Simulation summary

r²SCAN+rVV10 predicts that the reaction Si-N + CH3OH → Si-OCH3 + H-N of one molecule with one Si-N bond in hydrogenated amorphous silicon carbonitride (SiCN:H) with 39% H (modelled as Si36N22C28H54) (at one 1.75 Å bond picked for a low transition state, with the attacked Si bonded to 1 H and 3 N, and the leaving N to 3 Si at angles of 113° and 122° to the bond, at the transition state) (remark: the glass is a bond-switching model; the highest of 2 saddles) has a Bader charge of the attacked Si of 2.99 e, a Bader charge of the leaving N of -2.17 e, a Bader charge of the molecule's O of -1.27 e and a Bader charge of the transferred H of 0.56 e.
DD-r²SCAN gives C_{Si} in alpha-quartz silicon dioxide [#154] (M_tot = 1 μ_B at q = +1, M_tot = 0 μ_B at q = 0) (remark: such values missed their lab check) a relaxation energy (charge +1, from the geometry of charge 0) of 2.55 eV and a relaxation energy (charge 0, from the geometry of charge +1) of 3.07 eV.
transition-state theory on r²SCAN+rVV10 gives a lone Pt adatom on stepped Cu(111) at the B step (triangular microfacet) (remark: this method missed its lab check on barriers; the adatom is metastable, as it's lower once it enters or rearranges the surface; only a scale, as the barrier is under 3 kT) a rate per path of hopping on the terrace (25 °C) of 2.3e+11 s⁻¹, a rate per path of hopping on the terrace (100 °C) of 3.2e+11 s⁻¹, a rate per path of hopping on the terrace (250 °C) of 4.7e+11 s⁻¹ and a rate per path of hopping on the terrace (400 °C) of 5.9e+11 s⁻¹.
GGA-PBEsol gives Si_{i} in zinc-blende boron nitride (electrically neutral) (remark: from a small supercell, whose images affect the defect strongly) a distance from Si to B (the nearest B) of 1.95 Å and a stretching force constant between Si and B (the nearest B) of 10.8 eV/Å².
PBEsol ΔSCF on r²SCAN+rVV10 geometries predicts that a Mo atom (in F4H3MoN2; bonded to 4 F and N, and to N of the surface) of the adsorbed product of the step N-MoF5* + N2H4 → N-MoF4(NHNH2)* + HF (earlier: MoF6 binds at N-H and loses F as HF) on Si3N4(0001) (β phase, NH2: 6.0 nm⁻², NH: 6.0 nm⁻²) (surface coverage 0.67 nm⁻²) (remark: its lab check passed, but had no case like this; its calibration, in a metal, may not carry over; the product may have lower forms; less sure, as electrons probably drifted into a level that the hole pulls down; functionals disagree widely; less sure for a transition metal in a compound) has a core-level Mo 3d5/2 binding energy (from the vacuum level of the adsorbate-free surface, calibrated to one measured line) of 234.78 eV.
DD-RSH-CAM gives Si_{C} in monoclinic boron carbide (B4C) [#8] (Wyckoff 2a site, 6-fold coordinated by B, mean neighbour distance 1.74 Å) (remark: a charge may not be stable) a transition level above valence band (0/-2) of 3.92 eV and a transition level below conduction band (0/-2) of 0.10 eV.
LDA gives Ba-substituted perovskite SrTiO3 (3 Ba on Sr sites per 4 formula units) (lowest arrangement found, (111) film clamped to the lattice of SrRuO3, space group Pm, pseudocubic axes a ≤ b ≤ c) (remark: not checked against measurements; for one orientation of the dopants; omits the quantum motion that keeps real SrTiO3 non-polar; includes local shifts around the defects) a mean polar displacement of Ti along a of 0.037 Å, a mean polar displacement of Ti along b of 0.044 Å and a mean polar displacement of Ti along c of 0.044 Å.
LAK on r²SCAN geometries predicts that an O atom (bonded to 3 In and 1 Ga at 1.98 to 2.18 Å) in amorphous mixed oxide of indium, gallium and zinc in the atomic proportions 3:1:1 (no defects, quench #4) (remark: such values missed their lab check; a learned potential made the glass) has a quadrupole coupling C_Q of ¹⁷O of 1.68 MHz.